Relaxed structures from a DFT study of Si3H8 adsorbed on Si-terminated PtSi(011) (axes b < a < c) precovered with 3.8 CH2CHCH2 per nm²

They can include metastable forms and reference structures, such as a clean host or a free molecule. Learned potentials proposed many of the starting structures, and made any amorphous part.

A slab (C18H38Pt48Si51), relaxed in rev-vdW-DF2 with the first 48 atoms held:
155
Lattice="13.2958 0 0 -5.9615 11.8844 0 0 0 27.5" pbc="T T F"
Si 6.135 1.099 6
Si 12.101 1.52 6
Si 1.321 4.07 6
Si 7.286 4.491 6
Si -3.494 7.041 6
Si 2.472 7.462 6
Si 4.988 10.012 6
Si -2.342 10.433 6
Pt 3.877 0.831 6.859
Pt 8.06 2.352 6.859
Pt -0.938 3.802 6.859
Pt 3.245 5.323 6.859
Pt 7.544 6.773 6.859
Pt -1.569 8.294 6.859
Pt 2.729 9.744 6.859
Pt 6.912 11.265 6.859
Pt 10.164 0.376 7.21
Pt 1.167 1.826 7.21
Pt 5.35 3.347 7.21
Pt 9.648 4.797 7.21
Pt 0.535 6.318 7.21
Pt 4.834 7.768 7.21
Pt -4.279 9.289 7.21
Pt 0.019 10.739 7.21
Si 7.906 0.108 8.069
Si 10.422 2.658 8.069
Si 3.091 3.079 8.069
Si 5.607 5.629 8.069
Si -1.723 6.051 8.069
Si 0.793 8.601 8.069
Si 6.758 9.022 8.069
Si -4.021 11.572 8.069
Si 4.608 0.151 9.099
Si 7.124 2.701 9.099
Si -0.206 3.122 9.099
Si 2.31 5.672 9.099
Si 8.275 6.093 9.099
Si -2.505 8.643 9.099
Si 3.461 9.065 9.099
Si 5.977 11.615 9.099
Pt 0.567 0.984 9.958
Pt 4.866 2.433 9.958
Pt 9.049 3.955 9.958
Pt 0.051 5.405 9.958
Pt 4.234 6.926 9.958
Pt 8.533 8.376 9.958
Pt -0.58 9.897 9.958
Pt 3.719 11.347 9.958
Pt -2.692 6.402 10.247
Pt 6.937 0.468 10.278
Pt 11.181 1.956 10.256
Pt 2.121 3.437 10.278
Pt 6.364 4.925 10.253
Pt 1.55 7.903 10.261
Pt 5.792 9.379 10.253
Pt -3.265 10.877 10.252
Si 2.849 1.295 11.081
Si 8.939 1.641 11.085
Si -1.942 4.251 11.088
Si 4.124 4.608 11.081
Si 6.534 7.226 11.086
Si -0.705 7.592 11.08
Si 1.704 10.21 11.085
Si 7.773 10.573 11.093
Si -0.431 1.179 12.316
Si 5.523 1.614 12.292
Si 8.027 4.141 12.297
Si 0.719 4.557 12.281
Si 3.223 7.1 12.288
Si 9.188 7.545 12.272
Si -1.562 10.082 12.29
Si 4.359 10.542 12.291
Pt 10.518 0.978 13.038
Pt 5.703 3.932 13.038
Pt 10.023 5.327 12.973
Pt 0.896 6.881 13.017
Pt 5.197 8.307 12.99
Pt -3.919 9.872 12.985
Pt 3.595 0.387 13.146
Pt 1.548 2.358 13.105
Pt 0.399 11.285 13.102
Pt 7.813 1.855 13.171
Pt -1.221 3.372 13.212
Pt 3.008 4.811 13.173
Pt 7.25 6.34 13.196
Pt -1.828 7.786 13.199
Pt 2.434 9.3 13.157
Pt 6.638 10.763 13.216
Si 1.338 0.102 14.098
Si 3.824 2.685 14.133
Si 9.775 3.124 14.111
Si -0.979 5.664 14.088
Si 4.961 6.087 14.1
Si 7.505 8.637 14.074
Si 0.179 9.02 14.095
Si 2.678 11.618 14.117
C -1.657 7.683 15.514
C 6.874 10.635 15.539
H -2.701 7.861 15.798
C -0.703 8.832 15.791
H 5.835 10.813 15.831
C -5.468 11.783 15.803
H 5.158 0.443 15.908
H 7.355 4.135 15.856
C -1.153 6.293 15.874
C 7.375 9.238 15.876
H -0.058 0.835 15.992
C 4.252 2.441 15.993
C 9.394 3.324 15.981
C 4.657 6.212 15.987
H 2.472 6.49 15.992
H -1.258 9.771 15.956
H 3.492 10.307 16.019
C 3.085 11.334 15.975
H 5.215 2.967 16.131
H 9.846 0.148 16.27
H 9.074 2.318 16.302
C 8.338 4.324 16.305
H 4.644 5.159 16.321
C 4.385 1.021 16.427
H 1.12 3.768 16.429
H -1.908 5.706 16.417
H -0.212 6.303 16.446
H 5.543 6.688 16.439
C 3.404 6.902 16.402
H 6.619 8.653 16.423
H 8.323 9.226 16.434
H 10.345 3.558 16.49
H 3.486 2.972 16.584
H -0.028 8.653 16.647
H 1.035 10.826 16.6
H -4.76 11.603 16.628
C 1.885 11.474 16.847
C 8.505 5.414 17.062
C 3.349 7.97 17.206
H 7.682 6.105 17.252
C 3.661 0.437 17.389
H 9.463 5.651 17.532
H 2.4 8.437 17.478
H -0.997 3.515 17.594
H 4.254 8.416 17.63
H -2.142 11.276 17.666
Si 0.487 3.56 17.769
C 7.719 0.447 17.866
H 2.894 0.985 17.942
H 8.535 1.111 18.162
H 0.921 2.23 18.296
H 6.794 0.512 18.439
H 4.215 4.683 18.575
H 0.816 6.581 18.721
Si 1.136 5.232 19.283
Si 3.421 5.034 19.789
H 3.964 6.294 20.378
H 0.345 5.069 20.544
H 3.588 3.928 20.78

A slab (C18H38Pt48Si51), relaxed in rev-vdW-DF2 with the first 48 atoms held:
155
Lattice="13.2958 0 0 -5.9615 11.8844 0 0 0 27.5" pbc="T T F"
Si 6.135 1.099 6
Si 12.101 1.52 6
Si 1.321 4.07 6
Si 7.286 4.491 6
Si -3.494 7.041 6
Si 2.472 7.462 6
Si 4.988 10.012 6
Si -2.342 10.433 6
Pt 3.877 0.831 6.859
Pt 8.06 2.352 6.859
Pt -0.938 3.802 6.859
Pt 3.245 5.323 6.859
Pt 7.544 6.773 6.859
Pt -1.569 8.294 6.859
Pt 2.729 9.744 6.859
Pt 6.912 11.265 6.859
Pt 10.164 0.376 7.21
Pt 1.167 1.826 7.21
Pt 5.35 3.347 7.21
Pt 9.648 4.797 7.21
Pt 0.535 6.318 7.21
Pt 4.834 7.768 7.21
Pt -4.279 9.289 7.21
Pt 0.019 10.739 7.21
Si 7.906 0.108 8.069
Si 10.422 2.658 8.069
Si 3.091 3.079 8.069
Si 5.607 5.629 8.069
Si -1.723 6.051 8.069
Si 0.793 8.601 8.069
Si 6.758 9.022 8.069
Si -4.021 11.572 8.069
Si 4.608 0.151 9.099
Si 7.124 2.701 9.099
Si -0.206 3.122 9.099
Si 2.31 5.672 9.099
Si 8.275 6.093 9.099
Si -2.505 8.643 9.099
Si 3.461 9.065 9.099
Si 5.977 11.615 9.099
Pt 0.567 0.984 9.958
Pt 4.866 2.433 9.958
Pt 9.049 3.955 9.958
Pt 0.051 5.405 9.958
Pt 4.234 6.926 9.958
Pt 8.533 8.376 9.958
Pt -0.58 9.897 9.958
Pt 3.719 11.347 9.958
Pt -2.691 6.403 10.248
Pt 6.938 0.467 10.278
Pt 11.182 1.955 10.254
Pt 2.12 3.437 10.276
Pt 6.364 4.925 10.251
Pt 1.55 7.905 10.263
Pt 5.791 9.378 10.254
Pt -3.265 10.876 10.252
Si 2.849 1.295 11.079
Si 8.939 1.64 11.087
Si -1.942 4.25 11.087
Si 4.124 4.609 11.076
Si 6.534 7.225 11.087
Si -0.704 7.592 11.083
Si 1.706 10.209 11.091
Si 7.774 10.572 11.092
Si -0.433 1.176 12.314
Si 5.523 1.609 12.29
Si 8.031 4.137 12.298
Si 0.718 4.561 12.281
Si 3.223 7.1 12.291
Si 9.192 7.544 12.272
Si -1.563 10.079 12.291
Si 4.359 10.539 12.295
Pt 10.517 0.975 13.032
Pt 5.706 3.926 13.03
Pt 10.026 5.324 12.974
Pt 0.895 6.885 13.018
Pt 5.199 8.302 12.992
Pt -3.919 9.87 12.986
Pt 3.591 0.386 13.144
Pt 1.545 2.358 13.102
Pt 0.396 11.285 13.095
Pt 7.814 1.852 13.177
Pt -1.22 3.371 13.21
Pt 3.009 4.808 13.167
Pt 7.256 6.336 13.195
Pt -1.828 7.785 13.2
Pt 2.437 9.3 13.17
Pt 6.638 10.759 13.214
Si 1.335 0.102 14.098
Si 3.82 2.683 14.125
Si 9.776 3.119 14.112
Si -0.978 5.664 14.089
Si 4.968 6.074 14.093
Si 7.506 8.635 14.075
Si 0.182 9.026 14.107
Si 2.668 11.608 14.12
C -1.655 7.679 15.516
C 6.867 10.635 15.535
H -2.702 7.838 15.799
C -0.721 8.844 15.789
H 5.828 10.805 15.829
C -5.483 11.79 15.798
H 5.088 0.422 15.931
H 7.34 3.998 15.934
C -1.127 6.297 15.877
C 7.38 9.243 15.875
H -1.285 9.781 15.933
H -0.078 0.841 15.974
C 4.236 2.451 15.988
C 9.445 3.362 15.989
C 4.693 6.181 15.985
C 3.034 11.445 15.999
H 5.208 2.959 16.121
H 2.497 6.04 16.053
H 9.862 0.225 16.171
H 3.351 10.413 16.218
C 8.328 4.293 16.31
H 4.882 5.151 16.338
C 4.335 1.034 16.443
H 9.237 2.354 16.384
H 10.394 3.702 16.437
H -1.857 5.706 16.448
H -0.171 6.322 16.422
C 3.344 6.643 16.407
H 5.483 6.825 16.405
H 6.635 8.657 16.436
H 8.334 9.241 16.425
H 1.027 3.649 16.519
H 7.415 0.965 16.636
H 3.481 3.008 16.569
H -4.781 11.621 16.632
H -0.052 8.693 16.653
C 1.869 11.854 16.839
C 8.448 5.448 16.975
C 3.108 7.734 17.142
H 7.583 6.085 17.168
C 3.599 0.484 17.416
H 9.41 5.794 17.363
H 2.092 8.029 17.407
H 3.922 8.367 17.509
H -1.094 3.446 17.686
H -2.23 11.323 17.705
C 1.296 11.108 17.789
Si 0.39 3.457 17.86
H 2.847 1.058 17.961
H 1.674 10.115 18.04
H 0.795 2.118 18.389
H 0.438 11.475 18.353
H 4.121 4.542 18.565
H 0.698 6.464 18.845
Si 1.07 5.115 19.374
Si 3.377 4.959 19.79
H 3.936 6.254 20.279
H 0.328 4.918 20.66
H 3.596 3.914 20.836

A slab (C18H38Pt48Si51), relaxed in rev-vdW-DF2 with the first 48 atoms held:
155
Lattice="13.2958 0 0 -5.9615 11.8844 0 0 0 27.5" pbc="T T F"
Si 6.135 1.099 6
Si 12.101 1.52 6
Si 1.321 4.07 6
Si 7.286 4.491 6
Si -3.494 7.041 6
Si 2.472 7.462 6
Si 4.988 10.012 6
Si -2.342 10.433 6
Pt 3.877 0.831 6.859
Pt 8.06 2.352 6.859
Pt -0.938 3.802 6.859
Pt 3.245 5.323 6.859
Pt 7.544 6.773 6.859
Pt -1.569 8.294 6.859
Pt 2.729 9.744 6.859
Pt 6.912 11.265 6.859
Pt 10.164 0.376 7.21
Pt 1.167 1.826 7.21
Pt 5.35 3.347 7.21
Pt 9.648 4.797 7.21
Pt 0.535 6.318 7.21
Pt 4.834 7.768 7.21
Pt -4.279 9.289 7.21
Pt 0.019 10.739 7.21
Si 7.906 0.108 8.069
Si 10.422 2.658 8.069
Si 3.091 3.079 8.069
Si 5.607 5.629 8.069
Si -1.723 6.051 8.069
Si 0.793 8.601 8.069
Si 6.758 9.022 8.069
Si -4.021 11.572 8.069
Si 4.608 0.151 9.099
Si 7.124 2.701 9.099
Si -0.206 3.122 9.099
Si 2.31 5.672 9.099
Si 8.275 6.093 9.099
Si -2.505 8.643 9.099
Si 3.461 9.065 9.099
Si 5.977 11.615 9.099
Pt 0.567 0.984 9.958
Pt 4.866 2.433 9.958
Pt 9.049 3.955 9.958
Pt 0.051 5.405 9.958
Pt 4.234 6.926 9.958
Pt 8.533 8.376 9.958
Pt -0.58 9.897 9.958
Pt 3.719 11.347 9.958
Pt -2.692 6.403 10.248
Pt 6.938 0.468 10.277
Pt 11.181 1.955 10.253
Pt 2.12 3.437 10.276
Pt 6.364 4.924 10.252
Pt 1.55 7.905 10.263
Pt 5.791 9.378 10.253
Pt -3.265 10.876 10.252
Si 2.849 1.295 11.079
Si 8.939 1.641 11.086
Si -1.943 4.251 11.087
Si 4.124 4.608 11.077
Si 6.535 7.225 11.088
Si -0.704 7.592 11.083
Si 1.706 10.209 11.09
Si 7.774 10.572 11.092
Si -0.434 1.176 12.313
Si 5.522 1.611 12.291
Si 8.03 4.138 12.299
Si 0.717 4.562 12.28
Si 3.222 7.101 12.29
Si 9.191 7.545 12.273
Si -1.564 10.08 12.291
Si 4.359 10.539 12.295
Pt 10.516 0.976 13.031
Pt 5.705 3.927 13.033
Pt 10.025 5.325 12.974
Pt 0.895 6.886 13.018
Pt 5.198 8.302 12.99
Pt -3.92 9.871 12.987
Pt 3.59 0.387 13.145
Pt 1.543 2.359 13.101
Pt 0.395 11.286 13.093
Pt 7.813 1.853 13.176
Pt -1.22 3.371 13.209
Pt 3.007 4.809 13.166
Pt 7.255 6.337 13.197
Pt -1.828 7.786 13.202
Pt 2.436 9.3 13.169
Pt 6.637 10.76 13.213
Si 1.333 0.103 14.098
Si 3.817 2.684 14.125
Si 9.776 3.119 14.11
Si -0.979 5.665 14.09
Si 4.965 6.077 14.092
Si 7.505 8.636 14.075
Si 0.182 9.027 14.106
Si 2.666 11.608 14.119
C -1.652 7.684 15.518
C 6.863 10.636 15.533
H -2.698 7.846 15.802
C -0.715 8.847 15.791
H 5.823 10.806 15.826
C -5.487 11.79 15.797
H 5.082 0.431 15.94
C -1.126 6.3 15.878
C 7.375 9.243 15.875
H -1.276 9.784 15.938
H -0.082 0.841 15.973
C 4.219 2.455 15.991
C 9.458 3.361 15.989
H 7.333 3.929 15.967
H 2.483 6.119 16.042
C 4.683 6.189 15.982
C 3.028 11.45 15.999
H 5.186 2.97 16.133
H 9.87 0.213 16.167
H 3.324 10.413 16.226
C 8.318 4.261 16.318
H 4.838 5.153 16.334
C 4.323 1.039 16.446
H 9.287 2.349 16.393
H 10.401 3.733 16.422
H -0.17 6.324 16.421
C 3.348 6.691 16.404
H 5.491 6.807 16.407
H 6.629 8.657 16.433
H 8.327 9.241 16.428
H 1.007 3.649 16.522
H -1.857 5.712 16.452
H 7.434 1.004 16.619
H 3.455 3.007 16.565
H -4.786 11.62 16.632
H -0.043 8.691 16.652
C 7.833 0.004 16.835
C 8.415 5.43 16.961
H 7.535 6.043 17.161
C 3.146 7.782 17.15
H 9.374 5.813 17.321
C 3.584 0.486 17.415
H 2.14 8.106 17.418
H 3.979 8.385 17.524
H -1.102 3.463 17.716
H -2.242 11.326 17.706
C 1.287 11.165 17.795
Si 0.384 3.473 17.873
H 2.826 1.057 17.956
H 1.648 10.169 18.059
H 0.793 2.14 18.413
H 0.436 11.553 18.355
H 4.131 4.567 18.555
H 0.723 6.493 18.807
Si 1.081 5.15 19.359
Si 3.386 4.977 19.781
H 3.95 6.265 20.284
H 0.338 4.981 20.648
H 3.595 3.921 20.818

A slab (C18H38Pt48Si51), relaxed in rev-vdW-DF2 with the first 48 atoms held:
155
Lattice="13.2958 0 0 -5.9615 11.8844 0 0 0 27.5" pbc="T T F"
Si 6.135 1.099 6
Si 12.101 1.52 6
Si 1.321 4.07 6
Si 7.286 4.491 6
Si -3.494 7.041 6
Si 2.472 7.462 6
Si 4.988 10.012 6
Si -2.342 10.433 6
Pt 3.877 0.831 6.859
Pt 8.06 2.352 6.859
Pt -0.938 3.802 6.859
Pt 3.245 5.323 6.859
Pt 7.544 6.773 6.859
Pt -1.569 8.294 6.859
Pt 2.729 9.744 6.859
Pt 6.912 11.265 6.859
Pt 10.164 0.376 7.21
Pt 1.167 1.826 7.21
Pt 5.35 3.347 7.21
Pt 9.648 4.797 7.21
Pt 0.535 6.318 7.21
Pt 4.834 7.768 7.21
Pt -4.279 9.289 7.21
Pt 0.019 10.739 7.21
Si 7.906 0.108 8.069
Si 10.422 2.658 8.069
Si 3.091 3.079 8.069
Si 5.607 5.629 8.069
Si -1.723 6.051 8.069
Si 0.793 8.601 8.069
Si 6.758 9.022 8.069
Si -4.021 11.572 8.069
Si 4.608 0.151 9.099
Si 7.124 2.701 9.099
Si -0.206 3.122 9.099
Si 2.31 5.672 9.099
Si 8.275 6.093 9.099
Si -2.505 8.643 9.099
Si 3.461 9.065 9.099
Si 5.977 11.615 9.099
Pt 0.567 0.984 9.958
Pt 4.866 2.433 9.958
Pt 9.049 3.955 9.958
Pt 0.051 5.405 9.958
Pt 4.234 6.926 9.958
Pt 8.533 8.376 9.958
Pt -0.58 9.897 9.958
Pt 3.719 11.347 9.958
Pt -2.692 6.403 10.246
Pt 6.936 0.469 10.276
Pt 11.182 1.955 10.255
Pt 2.121 3.438 10.28
Pt 6.363 4.926 10.253
Pt 1.55 7.904 10.26
Pt 5.792 9.377 10.251
Pt -3.265 10.877 10.255
Si 2.845 1.297 11.082
Si 8.939 1.642 11.082
Si -1.94 4.25 11.086
Si 4.123 4.608 11.086
Si 6.536 7.225 11.092
Si -0.706 7.592 11.082
Si 1.704 10.211 11.085
Si 7.773 10.572 11.092
Si -0.425 1.182 12.316
Si 5.522 1.619 12.284
Si 8.026 4.15 12.297
Si 0.726 4.557 12.281
Si 3.223 7.1 12.29
Si 9.189 7.544 12.276
Si -1.564 10.078 12.29
Si 4.359 10.544 12.292
Pt 10.52 0.976 13.038
Pt 5.704 3.94 13.037
Pt 10.03 5.327 12.968
Pt 0.897 6.882 13.011
Pt 5.195 8.312 12.984
Pt -3.92 9.868 12.989
Pt 3.598 0.381 13.141
Pt 1.556 2.358 13.116
Pt 0.395 11.288 13.091
Pt 7.811 1.861 13.166
Pt -1.214 3.37 13.207
Pt 3.012 4.81 13.182
Pt 7.248 6.346 13.209
Pt -1.824 7.784 13.206
Pt 2.433 9.305 13.16
Pt 6.639 10.768 13.214
Si 1.34 0.102 14.095
Si 3.842 2.676 14.131
Si 9.775 3.121 14.093
Si -0.971 5.661 14.091
Si 4.954 6.096 14.107
Si 7.501 8.643 14.078
Si 0.179 9.024 14.094
Si 2.665 11.626 14.113
C -1.633 7.67 15.528
C 6.864 10.647 15.534
H 5.463 1.924 15.768
H -2.676 7.839 15.818
C -0.69 8.83 15.796
H 5.827 10.838 15.828
C -5.463 11.781 15.799
C 4.449 2.338 15.921
C -1.111 6.283 15.883
C 7.354 9.248 15.878
H -0.03 0.845 15.993
C 9.467 3.375 15.97
C 4.626 6.287 15.987
H 2.425 6.422 15.982
H -1.254 9.763 15.965
C 2.977 11.391 15.992
H 7.301 3.704 16.133
H 3.371 10.365 16.101
H 9.726 0.21 16.309
C 8.269 4.19 16.3
H 3.604 0.365 16.391
H 9.387 2.36 16.392
H 4.556 3.31 16.429
H 10.393 3.834 16.356
H 4.692 5.257 16.379
H -0.156 6.292 16.431
C 3.327 6.907 16.375
H 5.469 6.853 16.413
H 6.59 8.668 16.42
H 8.295 9.233 16.45
H -1.845 5.697 16.456
H 0.899 10.895 16.523
H -0.009 8.66 16.648
H -4.763 11.585 16.626
C 3.619 1.409 16.731
C 8.298 5.458 16.729
C 1.721 11.574 16.775
H 7.381 6.007 16.944
H 9.239 5.99 16.895
H -0.705 2.955 17.146
C 3.207 7.995 17.144
H 2.231 8.409 17.406
H 4.083 8.507 17.554
C 7.471 0.618 17.716
C 2.917 1.76 17.814
H 8.248 1.324 18.018
H 6.509 0.696 18.227
H 2.912 2.79 18.179
H 5.143 11.808 18.308
H 2.331 1.033 18.379
Si -0.79 2.767 18.631
H 7.456 11.566 18.994
H -2.574 5.406 19.09
Si 12.182 0.503 19.168
H 0.488 3.257 19.235
H 9.421 3.36 19.241
Si 10.734 3.99 19.567
H 11.745 0.398 20.593
H 10.905 3.989 21.052
